PBE0-D3(BJ) run on the gas-phase reaction PbMe4 → PbMe3 + Me finished: bond dissociation energy at 298 K (as an enthalpy) = 230.5 kJ/mol, reaction entropy at a temperature of 298 K and a pressure of 1 bar = 164 J/(mol K)
r2SCAN-D4//PBE0-D3(BJ) run on gas-phase reaction Mo(iPrCp)2H2 → Mo(iPrCp)2H + H (remark: not checked against measurements) finished: bond dissociation energy at 298 K (as an enthalpy) = 277.3 kJ/mol
ωB97M(2)//PBE0-D3(BJ) run on the gas-phase reaction Hf(NiPr2)4 → Hf(NiPr2)3 + NiPr2 (remark: not checked against measurements; the functionals disagree widely) finished: bond dissociation energy at 298 K (as an enthalpy) = 370.1 kJ/mol
CCSD(T)//PBE0-D3(BJ) run on the gas-phase reaction ZnCl2(PMe3) → ZnCl2 + PMe3 (remark: not checked against measurements) finished: bond dissociation energy at 298 K (as an enthalpy) = 97.9 kJ/mol
ωB97M(2)//PBE0-D3(BJ) run on gas-phase reaction AuMe(NH3) → AuMe + NH3 (remark: this method missed its lab check) finished: bond dissociation energy at 298 K (as an enthalpy) = 128.4 kJ/mol
ωB97M-V//PBE0-D3(BJ) run on the gas-phase reaction BMe3(NH2Me) → BMe3 + MeNH2 (remark: this method missed its lab check) finished: bond dissociation energy at 298 K (as an enthalpy) = 72.9 kJ/mol, ΔG_rxn at 298 K and 1 bar = 17 kJ/mol, ΔG_rxn at 500 K and 1 bar = -19 kJ/mol, ΔG_rxn at 700 K and 1 bar = -53 kJ/mol
CCSD(T)//PBE0-D3(BJ) run on gas-phase reaction ZrCp2(OMe)2 → ZrCp2(OMe) + OMe (remark: not checked against measurements) finished: bond dissociation energy at 298 K (as an enthalpy) = 395.2 kJ/mol
r2SCAN-D4//PBE0-D3(BJ) run on gas-phase reaction SiMe3Et → SiMe3 + Et finished: bond dissociation energy at 298 K (as an enthalpy) = 334.2 kJ/mol
PBE0-D3(BJ) run on gas-phase reaction YCp3(CO) → YCp3 + CO (remark: not checked against measurements) finished: bond dissociation energy at 298 K (as an enthalpy) = 50.2 kJ/mol, reaction entropy at a temperature of 298 K and a pressure of 1 bar = 141 J/(mol K)
r2SCAN-D4//PBE0-D3(BJ) run on gas-phase reaction Cr(PF3)6 → Cr(PF3)5 + PF3 (remark: this method missed its lab check) finished: bond dissociation energy at 298 K (as an enthalpy) = 206.8 kJ/mol
r2SCAN-D4//PBE0-D3(BJ) run on the gas-phase reaction HfCl2(NMe2)2 → HfCl(NMe2)2 + Cl (remark: not checked against measurements) finished: bond dissociation energy at 298 K (as an enthalpy) = 526.1 kJ/mol
r2SCAN-D4//PBE0-D3(BJ) run on gas-phase reaction Ga(NEt2) → Ga + NEt2 (remark: not checked against measurements) finished: bond dissociation energy at 298 K (as an enthalpy) = 288.7 kJ/mol
r2SCAN-D4//PBE0-D3(BJ) run on gas-phase reaction TiBr(NMe2)3 → Ti(NMe2)3 + Br finished: bond dissociation energy at 298 K (as an enthalpy) = 432.4 kJ/mol
ωB97M(2)//PBE0-D3(BJ) run on the gas-phase reaction Mn(thd)2 → Mn(thd) + thd, thd: 2,2,6,6-tetramethyl-3,5-heptanedionato (remark: not checked against measurements) finished: bond dissociation energy at 298 K (as an enthalpy) = 448.9 kJ/mol
CCSD(T)//PBE0-D3(BJ) run on gas-phase reaction Hf(NMe2)3(NC4H8) → Hf(NMe2)3 + NC4H8, NC4H8: pyrrolidino (remark: not checked against measurements) finished: bond dissociation energy at 298 K (as an enthalpy) = 393.3 kJ/mol
ωB97M-V//PBE0-D3(BJ) run on gas-phase reaction MoCl5(SH) → MoCl5 + SH (remark: not checked against measurements; unsure, as CCSD(T) disagrees) finished: bond dissociation energy at 298 K (as an enthalpy) = 46.6 kJ/mol, ΔG_rxn at 298 K and 1 bar = 1 kJ/mol, ΔG_rxn at 500 K and 1 bar = -31 kJ/mol, ΔG_rxn at 700 K and 1 bar = -62 kJ/mol